Computed values

When holes in ScV3O9 in C2/c is calculated with HSE06 + spin-orbit coupling (remark: The holes are so heavy that they may hop rather than move in bands, which the calculation assumes), the Seebeck coefficient (1e+18 cm⁻³ doping, 300 K) is 767 μV K⁻¹, the Seebeck coefficient (1e+19 cm⁻³ doping, 300 K) is 568 μV K⁻¹, the Seebeck coefficient (1e+20 cm⁻³ doping, 300 K) is 369 μV K⁻¹ and the Seebeck coefficient (1e+21 cm⁻³ doping, 300 K) is 166 μV K⁻¹.
We ran r2SCAN + spin-orbit coupling on mobile electrons in B32 lithium aluminide (remark: The undoped crystal's own electrons and holes change the coefficient by 10 μV/K or more up to 10²¹ per cm³ at 300 K, up to 10²¹ at 600 K and up to 10²¹ at 900 K, and the second set's often at heavier doping and lower temperature too. Those values hang on the overlap, and on giving electrons and holes the same relaxation time. r2SCAN can close a real gap. HSE06 gives these bands no gap) and found that its Seebeck coefficient (1e+18 cm⁻³ doping, 300 K) is -17 μV K⁻¹, its Seebeck coefficient (1e+19 cm⁻³ doping, 300 K) is -17 μV K⁻¹, its Seebeck coefficient (1e+20 cm⁻³ doping, 300 K) is -18 μV K⁻¹ and its Seebeck coefficient (1e+21 cm⁻³ doping, 300 K) is -24 μV K⁻¹.
We ran HSE06 + spin-orbit coupling on p-type carriers in Ba4PtO6 in R-3c and found that its Seebeck coefficient (1e+18 cm⁻³ doping, 300 K) is 579 μV K⁻¹, its Seebeck coefficient (1e+19 cm⁻³ doping, 300 K) is 382 μV K⁻¹, its Seebeck coefficient (1e+20 cm⁻³ doping, 300 K) is 197 μV K⁻¹ and its Seebeck coefficient (1e+21 cm⁻³ doping, 300 K) is 68 μV K⁻¹.
When mobile electrons in CdIn4As4Se in R3m is calculated with HSE06 + spin-orbit coupling, the Seebeck coefficient (1e+18 cm⁻³ doping, 300 K) is -109 μV K⁻¹ and the Seebeck coefficient (1e+19 cm⁻³ doping, 300 K) is -36 μV K⁻¹.
We ran r2SCAN + spin-orbit coupling on mobile electrons in Ba2ZnZrS5 in Cmc2_1 and found that its Seebeck coefficient (1e+18 cm⁻³ doping, 300 K) is -502 μV K⁻¹, its Seebeck coefficient (1e+19 cm⁻³ doping, 300 K) is -307 μV K⁻¹, its Seebeck coefficient (1e+20 cm⁻³ doping, 300 K) is -129 μV K⁻¹ and its Seebeck coefficient (1e+21 cm⁻³ doping, 300 K) is -20 μV K⁻¹.
We ran HSE06 + spin-orbit coupling on mobile electrons in calcium metagermanate perovskite in Pnma and found that its Seebeck coefficient (1e+18 cm⁻³ doping, 300 K) is -391 μV K⁻¹, its Seebeck coefficient (1e+19 cm⁻³ doping, 300 K) is -202 μV K⁻¹ and its Seebeck coefficient (1e+20 cm⁻³ doping, 300 K) is -62 μV K⁻¹.
When mobile electrons in chalcopyrite CdSiSb2 is calculated with HSE06 + spin-orbit coupling, the Seebeck coefficient (1e+18 cm⁻³ doping, 300 K) is -172 μV K⁻¹, the Seebeck coefficient (1e+19 cm⁻³ doping, 300 K) is -131 μV K⁻¹ and the Seebeck coefficient (1e+20 cm⁻³ doping, 300 K) is -97 μV K⁻¹.
When p-type carriers in ordered Sn0.2Ge0.8Te0.8Se0.2 in R3m is calculated with r2SCAN + spin-orbit coupling (remark: The undoped crystal's own electrons and holes change the coefficient by 10 μV/K or more up to 10¹⁸ per cm³ at 600 K and up to 10¹⁹ at 900 K, and the second set's often at heavier doping and lower temperature too. Those values hang on the gap, and on giving electrons and holes the same relaxation time. r2SCAN usually makes a gap too narrow. HSE06 gives these bands a gap of 0.61 eV), the Seebeck coefficient (1e+18 cm⁻³ doping, 300 K) is 481 μV K⁻¹, the Seebeck coefficient (1e+19 cm⁻³ doping, 300 K) is 286 μV K⁻¹, the Seebeck coefficient (1e+20 cm⁻³ doping, 300 K) is 118 μV K⁻¹ and the Seebeck coefficient (1e+21 cm⁻³ doping, 300 K) is 30 μV K⁻¹.
We ran HSE06 + spin-orbit coupling on p-type carriers in BaGa2Se2S2 in Cccm and found that its Seebeck coefficient (1e+18 cm⁻³ doping, 300 K) is 516 μV K⁻¹, its Seebeck coefficient (1e+19 cm⁻³ doping, 300 K) is 321 μV K⁻¹, its Seebeck coefficient (1e+20 cm⁻³ doping, 300 K) is 146 μV K⁻¹ and its Seebeck coefficient (1e+21 cm⁻³ doping, 300 K) is 33 μV K⁻¹.
We ran r2SCAN + spin-orbit coupling on p-type carriers in stibnite (antimony(III) sulfide) and found that its Seebeck coefficient (1e+18 cm⁻³ doping, 300 K) is 549 μV K⁻¹, its Seebeck coefficient (1e+19 cm⁻³ doping, 300 K) is 357 μV K⁻¹, its Seebeck coefficient (1e+20 cm⁻³ doping, 300 K) is 197 μV K⁻¹ and its Seebeck coefficient (1e+21 cm⁻³ doping, 300 K) is 73 μV K⁻¹.
We ran HSE06 + spin-orbit coupling on p-type carriers in Bi2GeO5 in Cmc2_1 and found that its Seebeck coefficient (1e+18 cm⁻³ doping, 300 K) is 633 μV K⁻¹, its Seebeck coefficient (1e+19 cm⁻³ doping, 300 K) is 436 μV K⁻¹, its Seebeck coefficient (1e+20 cm⁻³ doping, 300 K) is 245 μV K⁻¹ and its Seebeck coefficient (1e+21 cm⁻³ doping, 300 K) is 104 μV K⁻¹.
We ran r2SCAN + spin-orbit coupling on p-type carriers in gallium orthovanadate (GaVO4) in C2/m and found that its Seebeck coefficient (1e+18 cm⁻³ doping, 300 K) is 712 μV K⁻¹, its Seebeck coefficient (1e+19 cm⁻³ doping, 300 K) is 514 μV K⁻¹, its Seebeck coefficient (1e+20 cm⁻³ doping, 300 K) is 318 μV K⁻¹ and its Seebeck coefficient (1e+21 cm⁻³ doping, 300 K) is 138 μV K⁻¹.
When mobile electrons in ordered MgTe0.8S0.2 in I-4m2 is calculated with HSE06 + spin-orbit coupling, the Seebeck coefficient (1e+18 cm⁻³ doping, 300 K) is -314 μV K⁻¹, the Seebeck coefficient (1e+19 cm⁻³ doping, 300 K) is -137 μV K⁻¹ and the Seebeck coefficient (1e+20 cm⁻³ doping, 300 K) is -36 μV K⁻¹.
When mobile electrons in Cu2HgSnSeS3 in Cm is calculated with HSE06 + spin-orbit coupling, the Seebeck coefficient (1e+18 cm⁻³ doping, 300 K) is -201 μV K⁻¹, the Seebeck coefficient (1e+19 cm⁻³ doping, 300 K) is -73 μV K⁻¹ and the Seebeck coefficient (1e+20 cm⁻³ doping, 300 K) is -23 μV K⁻¹.
When electrons in YPO4·2H2O in C2/c is calculated with r2SCAN + spin-orbit coupling, the Seebeck coefficient (1e+18 cm⁻³ doping, 300 K) is -421 μV K⁻¹, the Seebeck coefficient (1e+19 cm⁻³ doping, 300 K) is -229 μV K⁻¹, the Seebeck coefficient (1e+20 cm⁻³ doping, 300 K) is -75 μV K⁻¹ and the Seebeck coefficient (1e+21 cm⁻³ doping, 300 K) is -31 μV K⁻¹.
When holes in BaAs2O6 in P-31m is calculated with r2SCAN + spin-orbit coupling, the Seebeck coefficient (1e+18 cm⁻³ doping, 300 K) is 791 μV K⁻¹, the Seebeck coefficient (1e+19 cm⁻³ doping, 300 K) is 592 μV K⁻¹, the Seebeck coefficient (1e+20 cm⁻³ doping, 300 K) is 394 μV K⁻¹ and the Seebeck coefficient (1e+21 cm⁻³ doping, 300 K) is 199 μV K⁻¹.